Formula, Symmetry, Case, Functional, Remark, Result
H4I2MgO2, "C2/m, #12", "tellurium substituting for iodine, 1/6 substitution", BEEF-vdW, -, net μ_spin per cell 1 μ_B; highest spin magnetic moment among all atomic sites 0.385 μ_B
Al2InSb3 (010), "Imm2, #44", slab thickness = 6.7 Å, TPSS, doubtful: the gap is so narrow that the bands may be crossed or inverted, theoretical minimum vertical band gap 0.651 eV
Al5N6Sc, "P31m, #157", -, GGA-PBEsol, without LO-TO splitting, maximum zone-center phonon frequency (no LO-TO splitting) 747 1/cm
Ga6P5Sb, Cm, "In substituting for Ga (site 1 of 4), 1 in 18", r²SCAN, -, lattice parameter a 6.826 Å; cell length b 11.84 Å; length of lattice vector c 6.893 Å; average distance from the impurity site to the 4 nearest atoms 2.568 Å; relative change in volume per atom 1.323 %
Cd2ORb2Se2 (010), "C2/m, #12", slab thickness = 6.4 Å, HISS, -, theoretical minimum vertical band gap 2.780 eV
Au7Cu2, "P-31m, #162", "palladium substituting for gold (next to 6 Au and 6 Cu), 1/21 substitution", HSE, doubtful, density of states within about 0.4 eV of the Fermi energy 0.192 states/eV per atom
MgPb6S7, P-1, "P substituting for S (site 4 of 4), 1 in 14", HSE, doubtful: it includes the strain energy of another functional's geometry, energy of substitution 2.29 eV
Hf7N16Ti5, "Pm, #6", -, GW (G0W0@r2SCAN), -, theoretical energy gap 1.51 eV